Simulation summary

Q: What does r2SCAN+rVV10 give for lone Sr atom on a substrate-free pristine 1T-HfS₂ single layer (at the transition state for passing through)?
A: The energy required to deform the sheet is 5.64 eV.